| crystal | symmetry | system | theory | remark | result |
|---|---|---|---|---|---|
| Pt3Cu5 | Cmmm | - | EAM (force field) | without LO-TO splitting | highest zone-center phonon frequency 254 cm⁻¹ |
| MoTiNbS₆ | P3m1 | -2% isotropic strain within the (0001) plane | HSE06+D3(BJ) | - | computed band gap 0.00 eV |
| IrCrTe | Cmcm | at 2 gigapascals | PBEsol+DMFT | - | largest lasting moment of a d shell in the paramagnet 0.240 μB; largest instantaneous moment of a d shell 2.000 μB; mass enhancement of the quasiparticles 1.240 |
| V | Im-3m | - | DFT-r2SCAN | - | density of states within about 0.2 eV of the Fermi level 1.702 states/eV per atom; mean Fermi velocity 4.092 10⁵ m/s |
| Sn₃Si₃P₈ | Pm | - | PET-OMAD-S (machine-learned potential) | without LO-TO splitting | highest zone-center phonon frequency 523 cm⁻¹ |
| Cd₂AgCu₃Si₂Se₈ | C2 | - | SCAN | doubtful: it includes the strain energy of another functional's geometry | formation energy -0.41 eV per atom |
| ZnCu₂CrN | P4/mmm | -4.5% isotropic strain within the (001) plane | MACE-MPA-0 (machine-learned potential) | - | energy relative to the unstrained cell 34.09 meV/atom; mean in-plane stress, positive in tension -11.90 GPa |
| SnCd₂Pb₂Se₅ | R3m | R3m-type order, 12% pairs of dissimilar atoms | DFT-r2SCAN | - | density 7.264 g/cm³; mean distance to the nearest neighbour 2.940 Å; lattice constant a 4.215 Å; lattice constant c 102.8 Å |
| PtCo₂Fe₅ | R3m | - | MVS | - | net magnetic moment 2.33 μB per atom |
| Ni4Au3In3 | P2/m | - | MS1 | - | formation energy -0.09 eV per atom |
| ZnCdBe₂Se₄ | I-42m | - | DFT-HSE06 | doubtful: it includes the strain energy of another functional's geometry | formation energy -0.81 eV per atom |
| PtW₂Ta | Fm-3m | - | DFT-r2SCAN | - | density of states within about 0.2 eV of the Fermi level 1.214 states/eV per atom; mean Fermi velocity 2.645 10⁵ m/s |